O_i near the a-HfO$_2$/a-In$_2$O$_3$ interface, layer: amorphous HfO$_2$, distance from interface 1: 2.5 Å, bonded atoms: 2 Hf + 1 O (charge +2), 3 Hf (charge -2) / HSE06 (remark: one site in one model; a metastable level; this method missed its lab check; includes rebonding) / Franck–Condon (vertical) transition level from charge +1 to 0, above E$_v$ of a-In$_2$O$_3$: 2.37 eV / reorganization energy in the final charge state, q = +1 → 0: 1.74 eV / ΔQ between the relaxed geometries of charge states +1 and 0: 18.5 amu^½ Å